Within HSE06 hybrid DFT, Cd substituting for Ga in Ca3GaO (Pm-3m) (1 in 8) (remark: doubtful) is found to have a ΔE_sub of 0.81 eV.
A (100)-oriented surface of Pt3Pd7 (C2/m) (6.9 Å film) was studied in r2SCAN meta-GGA, where its E_vac − E_F equals 4.84 eV.
Within HSE06 hybrid DFT, the Vac_Cs^{0} defect in CsTe4 (P21/c) (40-atom cell) is found to have a calculated width of the largest electronic gap close to E_F of 0.824 eV and a calculated HOMO-LUMO gap of 0.000 eV.
VMo (P4/nmm) was studied in MACE-MPA-0 (machine-learned potential), where its G_Hill equals 70.31 GPa, its modulus of elasticity (Hill average) equals 193.3 GPa, its elastic tensor component C11 equals 436.2 GPa, its elastic tensor component C12 equals 161.7 GPa, its elastic tensor component C13 equals 170.7 GPa and its elastic tensor component C33 equals 438.4 GPa.
The Cr_Mn^{0} defect in CrMn2Si (P4/mmm) (32-atom cell) was studied in HSE06 hybrid DFT (remark: doubtful: a missing or small moment may come from starting with too little spin, or none), where its mean density of states in a window of roughly ±0.4 eV centred on E_F equals 0.215 states/eV per atom.
The Ga_Mo defect in TaMoSi2C4 (P3m1) (1 in 4) was studied in MACE-MPA-0 (machine-learned potential), where its ΔE_sub equals 0.80 eV.
Within DFT (PBEsol), a (11-20)-oriented surface of RbMgCrF6 (P312) (10.5 Å film) is found to have a net magnetic moment μ of 0.33 μB per atom.
The Pb_Ga defect in LaY3Ga4 (P4/mmm) (1 in 16) was studied in DFT (PBEsol), where its mean density of states in a window of roughly ±0.4 eV centred on E_F equals 0.514 states/eV per atom.
The (10-10) surface of GaAl2P3 (P31m) (5.8 Å film) was studied in DFT (PBEsol), where its calculated minimum direct band gap equals 1.418 eV.
Within PBEsol+SOC, Ac2CoSnO6 (C2/m) (remark: not the ground state) is found to have a maximum spin magnetic moment on a single atom of 2.526 Bohr magnetons and a maximum absolute site-resolved orbital moment m_orb of 0.429 Bohr magnetons.
Within vdW-DF-C09, a (100)-oriented surface of Zr5TiC6 (C2/m) (13.8 Å film) is found to have an E_vac − E_F of 3.88 eV.
Within DFT (PBEsol), the Vac_As^{0} defect (site 4 of 4) in InGa4NAs4 (R3m) (40-atom cell, from the pure elements) is found to have a defect formation energy of 2.77 eV.
The Fe_Nb defect in Cu3Au-type NbIr3 (1 in 8) was studied in HSE06 hybrid DFT, where its ΔE_sub equals 2.17 eV.
BiSb3Se4Cl4 (Cm) was studied in HSE06+D3(BJ), where its E_form equals -0.59 eV/atom.
Within MACE-MPA-0 (machine-learned potential), a (010)-oriented surface of BaMg2S3 (Immm) (10.3 Å film) is found to have a surface energy γ of 0.40 J/m^2.
Be substituting for Ge in GeS2 (I-42d) (1 in 10) was studied in AM05 (remark: doubtful: it includes the strain energy of another functional's geometry), where its ΔE_sub equals 1.54 eV.
A neutral Al vacancy (site 3 of 6) in GaAl6P4As3 (R3m) (42-atom cell) was studied in DFT-LDA (remark: doubtful: the moment doesn't fit the electron count, so bands are partly filled on this k-mesh), where its cell spin magnetic moment equals 1.126 Bohr magnetons and its maximum spin magnetic moment on a single atom equals 0.102 Bohr magnetons.
The N_O defect (site 2 of 6) in Sc3ZrO6 (P21/m) (1 in 24) was studied in HSE03, where its mean density of states in a window of roughly ±0.4 eV centred on E_F equals 0.061 states/eV per atom.
The B_C defect in W2Cr2CN3 (P-6m2) (1 in 4) was studied in optB86b-vdW, where its mean density of states in a window of roughly ±0.4 eV centred on E_F equals 0.548 states/eV per atom.
Within DFT-LDA, Sr2CaPbS4 (P2/m) (remark: doubtful: it includes the strain energy of another functional's geometry) is found to have an E_form of -1.87 eV/atom.
Experimentally, BiFeO3 (R3c) has an ordered moment of 3.75 μB (R3c, for Fe). Within HSE06 hybrid DFT, rhombohedral BiFeO3 (R3c) is found to have a calculated width of the largest electronic gap close to E_F of 3.508 eV, a calculated HOMO-LUMO gap of 3.508 eV and a maximum spin magnetic moment on a single atom of 4.065 Bohr magnetons.
The Vac_Pd^{0} defect in ZrCo4Pd (F-43m) (24-atom cell, from the pure elements) was studied in r²SCAN+rVV10, where its defect formation energy equals 2.60 eV.
Within r2SCAN meta-GGA, the H_i^{0} defect in Ta3Mo2 (I4/mmm) (25-atom cell, Mo-rich) is found to have a defect formation energy of -0.34 eV.
cubic antiperovskite Sr3NBi was studied in DFT-LDA, where its B_0 equals 54 GPa.
Within r2SCAN meta-GGA, the (110) surface of Pd4Cu5 (I4/mmm) (22.6 Å film) is found to have an E_vac − E_F of 4.76 eV.
Within r²SCANh, Li2LaYTe4 (P2/m) is found to have a calculated width of the largest electronic gap close to E_F of 1.854 eV and a calculated HOMO-LUMO gap of 1.854 eV.
Within DD-r²SCANH, the Li_i^{0} defect in CsFeCl4 (Pnma) (24-atom cell) is found to have a calculated HOMO-LUMO gap of 2.596 eV, a cell spin magnetic moment of 19 Bohr magnetons and a maximum spin magnetic moment on a single atom of 4.198 Bohr magnetons.
A freestanding sheet of Mg3Sn5O8 (Cmm2) (1 layer) was studied in r²SCAN+D3(BJ), where its hole effective mass m_h* harmonically averaged over directions equals 2.800 m₀.
Within PBEsol+D3, Na3Cu3P2Se8 (P1) is found to have a calculated VBM–CBM gap of 0.96 eV.
The Vac_Ge^{0} defect (4-fold site) in SrRhGe3 (I4mm) (25-atom cell) was studied in HSE06 hybrid DFT, where its mean density of states in a window of roughly ±0.4 eV centred on E_F equals 0.351 states/eV per atom.
Within PET-OMat-S (machine-learned potential), a (110)-oriented surface of Cs2SeCl6 (Fm-3m) (3.6 Å film) is found to have a surface energy γ of 0.09 J/m^2.
Within r2SCAN meta-GGA, the (101) surface of MgHf4In5 (P4/mmm) (6.1 Å film) is found to have a mean density of states in a window of roughly ±0.2 eV centred on E_F of 1.006 states/eV per atom.